Simulation summary

DFT-PBEsol run on monoclinic Sr2ZnAl3 in No. 8 finished: volume = 24 A^3/atom
DFT-PBEsol run on Y3Pd2Ga in P4/mmm finished: ab-plane ρ × λ = 12.82 10⁻¹⁶ Ω m², c-axis resistivity–mean free path product = 15.64 10⁻¹⁶ Ω m², Poisson's ratio from the Hill-averaged bulk and shear moduli = 0.324, speed of sound (longitudinal, polycrystalline) = 4.317 km s⁻¹, isotropic aggregate VS = 2.203 km s⁻¹, Debye temperature (elastic) = 265.5 K
DFT-HSE06 run on orthorhombic Tl3NbO4 in No. 44, at a pressure of 2 GPa finished: calculated smallest valence-to-conduction band gap at the same k-point = 3.564 eV
DFT-r2SCAN run on CdZn2Se3 in P31m finished: volumetric mass density = 5.386 g/cm^3, average distance from each atom to its closest neighbor = 2.481 angstrom, cell parameter a = 7.114 angstrom, cell length c = 6.755 angstrom, average Se-site bond length (4 nearest neighbors) = 2.524 angstrom